According to r²SCAN+rVV10, a free-standing (112) film of 4 cation layers cut from tetragonal (P42/nmc) HfO2 (indexed on a 3.6 × 3.6 × 5.2 Å cell, bare) (remark: not checked against measurements; the film left that phase as it relaxed, and what it became depends on the search) has an effective coordination number (ECN) in cation layer 1 from the surface, top and bottom averaged of 5.6 and an effective coordination number (ECN) in cation layer 2 from the surface, top and bottom averaged of 6.4. At the r²SCAN+rVV10 level, a nonpolar o-phase (Pbcn) ZrO₂ (110) film with 3 layers of metal ions and vacuum on both sides (clean slab, indexed to a 5.0 × 5.6 × 5.2 Å bulk cell) (remark: not checked against measurements; the Pbcn crystal isn't quite a minimum; it may have no barrier to the lower form; only metastable) shows an effective coordination number (ECN) in cation layer 1 from the surface, top and bottom averaged of 5.3 and an effective coordination number (ECN) in cation layer 2 from the surface, top and bottom averaged of 6.3.